When KTlGa2I4 (space group No. 10) is calculated with r2SCAN+rVV10, the K 3p orbital occupancy per atom is 6.0, the K 3p-band center vs. VBM (occupied states) is -13.77 eV, the Tl 6s orbital occupancy per atom is 2.0, the Tl 6s-band center vs. VBM (occupied states) is -4.66 eV, the Tl 6p orbital occupancy per atom is 1.0 and the Ga 4s orbital occupancy per atom is 2.0. We ran r2SCAN on Rb4ZnH6 (space group No. 8) and found that its energy separation between the two highest valence bands is 0.24 eV. When Bi2Sb2Te3 (space group R-3m) is calculated with HSE06, the theoretical band gap E_g is 0.00 eV. When Ag2MgTeS4 (space group No. 74) is calculated with r2SCAN, the density of states at the Fermi level with spin-orbit coupling is 0.06 per eV per atom. When VRhIr (space group No. 63) is calculated with r2SCAN, the DOS at the Fermi level is 0.72 per eV per atom. When Ba2ZnSbN (space group No. 11) is calculated with r2SCAN+rVV10, the electron effective mass at 14° from [101] is 0.51 m0, the electron effective mass m_e* along the b direction is 0.71 m0 and the conduction-band effective mass along the [10−1] axis is 2.7 m0. We ran r2SCAN+rVV10 on In2GaBi (space group No. 11) and found that its enthalpy of formation is 0.08 eV atom⁻¹. We ran r2SCAN on Ti6IrGa (space group No. 200) and found that its ε_1 at 633 nm is -4.6 and its optical dielectric constant (imaginary part, 633 nm) is 25.